[MACE-MPA-0 (machine-learned potential)] Bi4 Li1 Nb3 O14 in C2/c, monoclinic, neutral point defect V_Bi (7-fold site), supercell size: 44 atoms, reference: pure elements: energy of formation = 5.04 eV